DFT results

Formula; Symmetry; Method; Remark; ΔE_mix vs. C2/m Cs₂SrZn₂Se₄ and C2/m Cs₂SrZn₂S₄ [meV/atom]
Cs₂SrZn₂Se₂S₂; C2/m; optB86b-vdW; doubtful: it includes the strain energy of another functional's geometry; -8.031